RPBE//rev-vdW-DF2 run on SiHI2 adsorbed on Si-terminated Mo3Si(110) precovered with 14.8 F per nm², supercell area of 1.35 nm² (remark: the same calculation in rev-vdW-DF2 missed its lab check on clean surfaces; the surface itself rearranges; the layer rearranges into a higher form than its reference, and a lower one may exist; an adsorbed state may be short-lived; the layer has a lower arrangement that the search missed; may include a further rebuilding of the surface) finished: E_ads − E_ads(clean surface), positive if weaker = 2.11 eV
r2SCAN+rVV10//rev-vdW-DF2 run on HI adsorbed on Al-terminated Al3Ta(110) precovered with 6.5 I per nm², 1.4 nm² cell (remark: the same calculation in rev-vdW-DF2 missed its lab check on clean surfaces; an adsorbed state may be short-lived; the layer has a lower arrangement that the search missed) finished: E_ads − E_ads(clean surface), positive if weaker = 0.02 eV
optB88-vdW//rev-vdW-DF2 run on NH2 on MeCp-covered Rh(211) (MeCp coverage 1.7 nm⁻²), supercell area of 1.78 nm² (remark: the same calculation in rev-vdW-DF2 missed its lab check on clean surfaces; the layer has a lower arrangement that the search missed; the clean surface's cell may differ in width) finished: E_ads − E_ads(clean surface), positive if weaker = 0.06 eV
RPBE//rev-vdW-DF2 run on C6H6-precovered Mo(110) (1.1 C6H6 per nm²) with adsorbed NH2NH, supercell area of 1.75 nm² (remark: the same calculation in rev-vdW-DF2 missed its lab check on clean surfaces; the clean surface's cell may differ in width) finished: E_ads − E_ads(clean surface), positive if weaker = 0.14 eV
optB88-vdW//rev-vdW-DF2 run on SiH2Cl adsorbed on Si-terminated tetragonal MoSi2(112) precovered with 1.8 C6H6 per nm², 1.65 nm² cell (remark: the same calculation in rev-vdW-DF2 missed its lab check on clean surfaces; an adsorbed state may be short-lived; the clean surface's cell may differ in width) finished: E_ads − E_ads(clean surface), positive if weaker = 0.09 eV
optB88-vdW//rev-vdW-DF2 run on IrCl(CO)3/IrAl(110) adsorption system (Al/Ir-terminated, 3.9 Al/nm² preadsorbed), supercell area of 1.02 nm² (remark: the same calculation in rev-vdW-DF2 missed its lab check on clean surfaces; an adsorbed state may be short-lived; it may split as it lands; the clean surface was searched harder than the layer) finished: E_ads − E_ads(clean surface), positive if weaker = -0.09 eV
rev-vdW-DF2 run on TiI4 adsorbed on the CH3-precovered, Si-terminated C54-TiSi2(111) surface (8.8 CH3/nm²), supercell area of 1.36 nm² (remark: this method missed its lab check on clean surfaces; the surface itself rearranges; an adsorbed state may be short-lived; may include a further rebuilding of the surface; it binds differently on the clean surface) finished: E_ads − E_ads(clean surface), positive if weaker = 0.88 eV
rev-vdW-DF2 run on SiH3CH3 adsorbate on the Si termination of NbSi2(10-12) with an existing CH3O adlayer (7.8 CH3O nm⁻²), supercell area of 1.53 nm² (remark: this method missed its lab check on clean surfaces; the surface itself rearranges; an adsorbed state may be short-lived; it binds differently on the clean surface) finished: E_ads − E_ads(clean surface), positive if weaker = 0.61 eV
optB88-vdW//rev-vdW-DF2 run on SiHCl2* on Co/Si-terminated CoSi(100) with 1.9 EtCp/nm², supercell area of 1.56 nm² (remark: the same calculation in rev-vdW-DF2 missed its lab check on clean surfaces; the clean surface's cell may differ in width) finished: E_ads − E_ads(clean surface), positive if weaker = 0.06 eV
r2SCAN+rVV10//rev-vdW-DF2 run on Al(CH3)2 adsorbed at Al/Ni-terminated NiAl(110) with 3.0 nm⁻² of pre-adsorbed Me-amd, 1.64 nm² cell, Me-amd: N,N'-dimethylacetamidinate (remark: the same calculation in rev-vdW-DF2 missed its lab check on clean surfaces; the clean surface's cell may differ in width) finished: E_ads − E_ads(clean surface), positive if weaker = 0.31 eV
r2SCAN+rVV10//rev-vdW-DF2 run on C2H5 adsorbed on Ru(0001) precovered with 2.5 acac per nm², 1.59 nm² cell, acac: acetylacetonate (remark: the same calculation in rev-vdW-DF2 missed its lab check on clean surfaces; the clean surface's cell may differ in width) finished: E_ads − E_ads(clean surface), positive if weaker = 0.60 eV
r2SCAN+rVV10//rev-vdW-DF2 run on HI adsorbed on Si-terminated PtSi(011) (b < a < c) precovered with 6.3 I nm⁻², supercell area of 1.58 nm² (remark: the same calculation in rev-vdW-DF2 missed its lab check on clean surfaces; the surface itself rearranges; an adsorbed state may be short-lived) finished: E_ads − E_ads(clean surface), positive if weaker = 0.03 eV
optB88-vdW//rev-vdW-DF2 run on atomic I adsorbed on Ir(111) precovered with 2.5 Me-amd per nm², 1.61 nm² cell, Me-amd: N,N'-dimethylacetamidinate (remark: the same calculation in rev-vdW-DF2 missed its lab check on clean surfaces; the clean surface's cell may differ in width) finished: E_ads − E_ads(clean surface), positive if weaker = 0.09 eV
RPBE//rev-vdW-DF2 run on AlH(CH3)2 adsorbate on the CoAl(110) slab with mixed Al–Co termination and a pre-existing adlayer of 6.6 CH3 units per nm², supercell area of 0.91 nm² (remark: the same calculation in rev-vdW-DF2 missed its lab check on clean surfaces; the layer rearranges into a higher form than its reference, and a lower one may exist; an adsorbed state may be short-lived; it may split as it lands) finished: E_ads − E_ads(clean surface), positive if weaker = 1.41 eV
r2SCAN+rVV10//rev-vdW-DF2 run on SiHCl2 adsorbed on Si-terminated CoSi2(111) precovered with 2.7 Me-amd per nm², 1.49 nm² cell, Me-amd: N,N'-dimethylacetamidinate (remark: the same calculation in rev-vdW-DF2 missed its lab check on clean surfaces; the layer has a lower arrangement that the search missed; the clean surface's cell may differ in width) finished: E_ads − E_ads(clean surface), positive if weaker = 0.16 eV
rev-vdW-DF2 run on Al(CH3)2 adsorbate on the RhAl(110) slab with mixed Al–Rh termination and a pre-existing F adlayer of 11.9 atoms/nm², supercell area of 1.01 nm² (remark: this method missed its lab check on clean surfaces; the surface itself rearranges; the layer rearranges into a lower form than its reference; an adsorbed state may be short-lived; the layer has a lower arrangement that the search missed; may include a further rebuilding of the surface; it binds differently on the clean surface) finished: E_ads − E_ads(clean surface), positive if weaker = -1.32 eV
optB88-vdW//rev-vdW-DF2 run on SiH4 adsorbed on Si-terminated TaSi2(10-12) precovered with 9.2 Cl per nm², supercell area of 1.53 nm² (remark: the same calculation in rev-vdW-DF2 missed its lab check on clean surfaces; the surface itself rearranges; an adsorbed state may be short-lived; the layer has a lower arrangement that the search missed; may include a further rebuilding of the surface; the layer is metastable; the clean surface was searched harder than the layer; it binds differently on the clean surface) finished: E_ads − E_ads(clean surface), positive if weaker = 0.37 eV
RPBE//rev-vdW-DF2 run on Ti(CH3)Cl3 adsorbate on the Al termination of Al3Ti(110) with an existing C2H5 adlayer (5.7 C2H5 nm⁻²), supercell area of 1.4 nm² (remark: the same calculation in rev-vdW-DF2 missed its lab check on clean surfaces; an adsorbed state may be short-lived; it binds differently on the clean surface) finished: E_ads − E_ads(clean surface), positive if weaker = 1.14 eV
RPBE//rev-vdW-DF2 run on Si2Cl6* on Ni/Si-terminated NiSi(111) bearing 1.9 pre-adsorbed 1-dimethylamino-2-propoxide (dmap) ligands per nm², 1.54 nm² cell, dmap: 1-dimethylamino-2-propoxide (remark: the same calculation in rev-vdW-DF2 missed its lab check on clean surfaces; the layer has a lower arrangement that the search missed; the clean surface's cell may differ in width) finished: E_ads − E_ads(clean surface), positive if weaker = 0.03 eV
optB88-vdW//rev-vdW-DF2 run on WO2Cl2 adsorbed on the H-precovered (7.2 nm⁻²), Si-terminated (112) surface of tetragonal WSi2, supercell area of 1.24 nm² (remark: the same calculation in rev-vdW-DF2 missed its lab check on clean surfaces; the layer rearranges into a higher form than its reference, and a lower one may exist; it may split as it lands) finished: E_ads − E_ads(clean surface), positive if weaker = 0.35 eV
rev-vdW-DF2 run on CO(ads) on NiSi2(111) with Si termination and a precoverage of 10.4 Si/nm², supercell area of 1.15 nm² (remark: this method missed its lab check on clean surfaces; it binds differently on the clean surface) finished: E_ads − E_ads(clean surface), positive if weaker = 0.05 eV